DFT results

Compound; Space group; Case; Theory; Remark; Result
Hf₂NSe; No. 160; -; TM; -; ΔH_f -1.44 eV per atom
NbAuIn2; P4/mmm; -; DFT-PBEsol; -; θ_D from the mean sound velocity 269.6 K
Ca₂Sr₆N₄Se; No. 160; biaxially strained by +1.6% in the (0001) plane; DFT-HSE06; -; calculated VBM–CBM gap 0.81 eV
CrBa₂SbO₆; No. 225; +1.5% equibiaxial strain in (111), other strain components zero; DFT-HSE06; -; "average nearest-neighbor distance 2.181 Å; shortest Ba–X distance (X in the first shell) 2.856 Å; distance from barium to the furthest atom in its first coordination sphere 2.885 Å"
Al₃Sc₃PNO₆; No. 8; -; DFT-HSE06; -; calculated VBM–CBM gap 2.95 eV
NbHfYO₆; No. 163; in the LaHfNbO₆ lattice; DFT-PBEsol; -; static ε_r 69.7
Sc₂CO; No. 166; -; DFT-r2SCAN; -; ΔH_f -2.06 eV per atom
LiCaAs; P63/mmc; -; PET-OMat-S (machine-learned potential); without LO-TO splitting; top zone-centre optical mode 422 1/cm
CuAu-ordered CuAlSe2; P-4m2; -1.6% uniaxial strain along [110]; PET-MAD-S 1.6+D3(BJ) (machine-learned potential); -; "energy relative to the unstrained structure 0.755 meV per atom; axial stress under uniaxial loading (tensile positive) -0.696 GPa"
Ga₂Gd₆CO; No. 225; -; DFT-HSE06; -; ΔH_f -0.97 eV per atom
Nb2Ag; I4/mmm; -; DFT-PBEsol; -; softest optical mode frequency at q = 0 (negative if unstable) 111.5 1/cm
LiSc₂; No. 11; -; DFT-r2SCAN; -; atomic volume 22.6 Å³/atom
WMo₂B₆; No. 166; -; DFT-PBEsol; -; calculated VBM–CBM gap 0.00 eV
RbSrH2F; P4/mmm; -; WC; -; θ_D from the mean sound velocity 280.8 K
Sb₂S₂Te; No. 8; -; r2SCAN+D3(BJ); -; atomic volume 26.8 Å³/atom
InSc₃Cd₂O₈; No. 166; -3.6% equibiaxial strain in (0001), other strain components zero; DFT-r2SCAN; without LO-TO splitting; top zone-centre optical mode 692 1/cm
AlInO₃; No. 160; -; DFT-PBEsol; -; "softest optical mode frequency at q = 0 (negative if unstable) 179.3 1/cm; mean clamped-ion dielectric constant 4.011; direction-averaged n(0) 2.003; refractive index difference n_e − n_o -0.066"
Ca2BiSb2; Immm; -; DFT-HSE06; -; DOS within ~0.2 eV of E_F 0.347 states/eV per atom
Rh₂FeHf₃; No. 123; -; DFT-PBEsol; -; ΔH_f -0.66 eV per atom
PdBaGe₂; No. 166; -; AM05; -; "DOS within ~0.2 eV of E_F 0.354 states/eV per atom; mean carrier speed at the Fermi energy 5.644 10⁵ m/s"
GaV₂ZrN; No. 63; -; DFT-r2SCAN; -; ΔH_f -0.81 eV per atom
Ruddlesden-Popper Sr3Fe2O6; I4/mmm; +4.5% shear strain between [001] and [110]; DFT-r2SCAN; not the ground state; "average nearest-neighbor distance 2.085 Å; shortest Fe–X distance (X in the first shell) 1.893 Å; distance from iron to the furthest atom in its first coordination sphere 1.979 Å"
Au₂LaRbBr₆; No. 146; -; DFT-r2SCAN; -; "mass density 5.520 g/cm^3; average nearest-neighbor distance 2.917 Å; length of lattice vector a 7.473 Å; lattice parameter c 20.48 Å; average nearest-neighbor distance at the 6-coordinate Au site 2.889 Å"
ordered In₀.₃₇₅Al₀.₆₂₅P₀.₇₅As₀.₂₅; No. 160; -; DFT-PBEsol; -; "shear sound speed (polycrystalline) 3.200 km s⁻¹; θ_D from the mean sound velocity 374.3 K"